Calculated properties

Compound; Symmetry; Functional; Remark; Result
LaTmO3; Pnma; HSE; 4f levels left out; "theoretical minimum vertical gap between the valence and conduction bands 6.47 eV; theoretical band gap with SOC 6.42 eV"
Li₂PdGe; F4̄3m; r²SCAN; -; bulk modulus B 82 GPa